DFT results

Formula & Space group & Case & Functional & Remark & Result \\
\hline
Cr$_{6}$ScGe$_{6}$ & P6/mmm & (10$\bar{1}$1) facet, 11.5 Å film & HSE06 & doubtful: it includes the strain energy of another functional's geometry & surface energy 2.02 J/m² \\
MoNb$_{2}$Se$_{6}$ & C2/m & - & rVV10 & - & energy of formation -0.68 eV per atom \\
germanium(IV) oxide & I4/m & vanadium substituting for Ge, 25% V & GGA-PBEsol & - & net spin moment of the cell 1 μB; largest spin moment on one atom 0.814 μB \\
HfGeO4 & I41/a & Re substituting for Hf, 1 in 10 & HSE06 & - & lattice constant a 4.846 Å; lattice constant c 10.44 Å; mean distance from the doped site to its 8 nearest neighbours 2.151 Å; change in volume per atom -0.866 % \\
CuAsO$_{4}$ & I4$_{1}$md & (110) facet, 9.0 Å film & TM & - & ionization potential 7.48 eV \\
Fe$_{2}$Nd$_{2}$O$_{3}$Se$_{2}$ & I4/mmm & - & GGA-PBEsol & - & largest spin moment on one atom 2.914 μB \\
Ga$_{2}$PtRhCa & P4/nmm & (100) facet, 8.5 Å film & r2SCAN+rVV10 & - & calculated band gap 0.00 eV \\
PdVS$_{2}$ & P$\bar{6}$m2 & - & TM & - & density of states within about 0.2 eV of the Fermi level 0.614 states/eV per atom; mean Fermi velocity 2.919 10⁵ m/s \\
Hg2Zn2S3Se & Cm & - & Stillinger-Weber (force field) & - & lowest optical phonon at the zone centre (negative if imaginary) 60.76 cm⁻¹ \\
hafnium pentatelluride & - & neutral vacant Te site (Va$_{\mathrm{Te}}$) (site 3 of 5) in a sheet, 30-atom cell & HSE06 & - & calculated widest gap near the Fermi level 1.035 eV; calculated gap between filled and empty levels 1.035 eV \\
TaMgGe & P4/nmm & (001) facet, 14.0 Å film & r²SCAN & - & mean distance to the nearest neighbour 2.764 Å; distance between the film's outermost nuclei 11.64 Å; shortest distance between two atoms 2.737 Å \\
AuNi$_{3}$Sb$_{8}$ & R$\bar{3}$ & - & r2SCAN+rVV10 & - & density of states within about 0.4 eV of the Fermi level 0.336 states/eV per atom \\